{"formula": "lithium fluoride", "sg": "Fm-3m", "xc": "PBEsol-1/2", "offset of the smallest direct gap above the band gap calculated with PBEsol-1/2 [eV]": 0.00}